Within r²SCAN+rVV10 on r²SCAN geometries, K interstitial in a-Ta3N5 (charge +1, mean over cells) (remark: not checked against measurements; a learned potential made the glass; a lower path may be missing; the glass settles at the lowest site, which raises the barrier) is found to have an overall barrier to travel 10 Å from the most stable position of 5.78 eV.
Within HSE06 on r²SCAN geometries, one Ni interstitial in phosphorus-doped silica glass with one P per eight Si (charge +1, mean over cells) (remark: not checked against measurements; the glass is a bond-switching model) is found to have an overall barrier to travel 10 Å from the most stable position of 1.13 eV.
Within PBEsol on r²SCAN geometries, Sb interstitial in a-AlN (charge +1, mean over cells) (remark: not checked against measurements; a learned potential made the glass; a lower path may be missing) is found to have an overall barrier to travel 10 Å from the most stable position of 5.33 eV.
an extra V atom in amorphous Si3N4 (charge 0, mean over cells) was studied in DD-PBE0 on r²SCAN geometries (remark: not checked against measurements; a learned potential made the glass; the guest binds to a flaw of the glass in some cells; a lower path may be missing), where its overall barrier to travel 10 Å from the most stable position equals 3.74 eV.
Within r²SCAN, W interstitial in a-SiO2 (charge +1, mean over cells) (remark: this method missed its lab check; a learned potential made the glass; an electronic state is unsure) is found to have an overall barrier to travel 10 Å from the most stable position of 2.12 eV.
Mg interstitial in a-Zn2SiO4 (charge +2, mean over cells) was studied in HSE06 on r²SCAN geometries (remark: not checked against measurements; a learned potential made the glass), where its overall barrier to travel 10 Å from the most stable position equals 2.04 eV.
Co interstitial in a-AlN (charge 0, mean over cells) was studied in HSE06 on r²SCAN geometries (remark: not checked against measurements; a learned potential made the glass; a lower path may be missing), where its overall barrier to travel 10 Å from the most stable position equals 2.60 eV.
an excess W atom dissolved in fluorosilicate glass (SiOF) at 7% F (charge 0, mean over cells) was studied in r²SCAN (remark: not checked against measurements; the glass is a bond-switching model; a lower path may be missing; an electronic state is unsure), where its overall barrier to travel 10 Å from the most stable position equals 2.86 eV.
La interstitial in a-La2Si2O7 (charge +3, mean over cells) was studied in PBEsol on r²SCAN geometries (remark: not checked against measurements; a learned potential made the glass), where its overall barrier to travel 10 Å from the most stable position equals 3.84 eV.
an extra Rh atom in amorphous Y2Si2O7 (charge +1, mean over cells) was studied in r²SCAN+rVV10 on r²SCAN geometries (remark: not checked against measurements; a learned potential made the glass), where its overall barrier to travel 10 Å from the most stable position equals 2.84 eV.
Within r²SCAN+rVV10 on r²SCAN geometries, a single Ga interstitial in amorphous SiOₓ, x = 1.75 (charge +1, mean over cells) (remark: not checked against measurements; the glass is a bond-switching model) is found to have an overall barrier to travel 10 Å from the most stable position of 0.61 eV.
Mg interstitial in a-HfO2 (charge +2, mean over cells) was studied in r²SCAN (remark: not checked against measurements; a learned potential made the glass; a lower path may be missing), where its overall barrier to travel 10 Å from the most stable position equals 2.83 eV.
Within PBEsol on r²SCAN geometries, an excess Ir atom in BPSG with B:P:Si = 3:2:14 (charge 0, mean over cells) (remark: not checked against measurements; the glass is a bond-switching model) is found to have an overall barrier to travel 10 Å from the most stable position of 2.42 eV.
Within HSE06 on r²SCAN geometries, Ir interstitial in a-Y2Si2O7 (charge +1, mean over cells) (remark: not checked against measurements; a learned potential made the glass; a lower path may be missing) is found to have an overall barrier to travel 10 Å from the most stable position of 3.04 eV.
Within r²SCAN+rVV10 on r²SCAN geometries, Zn interstitial in a-Y2O3 (charge +2, mean over cells) (remark: not checked against measurements; a learned potential made the glass; a lower path may be missing; the glass settles at the lowest site, which raises the barrier) is found to have an overall barrier to travel 10 Å from the most stable position of 3.34 eV.
an added Mn atom in organosilicate glass (SiCOH), methyl-to-silicon ratio 2:3 (charge +1, mean over cells) was studied in r²SCAN (remark: not checked against measurements; the glass is a bond-switching model), where its overall barrier to travel 10 Å from the most stable position equals 0.78 eV.
Within DD-PBE0 on r²SCAN geometries, an extra Ru atom in amorphous Ge2As3Se5 (charge 0, mean over cells) (remark: not checked against measurements; a learned potential made the glass; the guest binds to a flaw of the glass in some cells; the glass settles at the lowest site, which raises the barrier; a lower path may be missing) is found to have an overall barrier to travel 10 Å from the most stable position of 2.35 eV.
Ni interstitial in a-La2Si2O7 (charge +1, mean over cells) was studied in DD-PBE0 on r²SCAN geometries (remark: not checked against measurements; a learned potential made the glass; may be too low, as a lower state was found; a lower path may be missing), where its overall barrier to travel 10 Å from the most stable position equals 1.81 eV.
Within DD-PBE0 on r²SCAN geometries, one excess Sn atom in amorphous carbon hydrogenated to 36 at.% H (charge 0, mean over cells) (remark: not checked against measurements; the glass is a bond-switching model; a lower path may be missing) is found to have an overall barrier to travel 10 Å from the most stable position of 3.08 eV.
Within r²SCAN, La interstitial in a-Zn2SiO4 (charge +3, mean over cells) (remark: not checked against measurements; a learned potential made the glass; a lower path may be missing) is found to have an overall barrier to travel 10 Å from the most stable position of 3.61 eV.
Within r²SCAN+rVV10 on r²SCAN geometries, Ti interstitial in a-HfAl2O5 (charge 0, mean over cells) (remark: not checked against measurements; a learned potential made the glass; an electronic state is unsure; a lower path may be missing; charge or spin leaves the guest in some cells) is found to have an overall barrier to travel 10 Å from the most stable position of 3.19 eV.
an extra Ir atom in porous organosilicate glass (SiCOH) with two methyl groups to three Si (charge +1, mean over cells) was studied in DD-PBE0 on r²SCAN geometries (remark: not checked against measurements; the glass is a bond-switching model; a lower path may be missing; a saddle is unconfirmed), where its overall barrier to travel 10 Å from the most stable position equals 3.82 eV.
Within PBEsol on r²SCAN geometries, Rh interstitial in a-Al2SiO5 (charge +1, mean over cells) (remark: not checked against measurements; a learned potential made the glass; an electronic state is unsure) is found to have an overall barrier to travel 10 Å from the most stable position of 1.82 eV.
Within r²SCAN+rVV10 on r²SCAN geometries, Ge interstitial in a-ZrO2 (charge +4, mean over cells) (remark: not checked against measurements; a learned potential made the glass; a lower path may be missing; a saddle is unconfirmed) is found to have an overall barrier to travel 10 Å from the most stable position of 4.11 eV.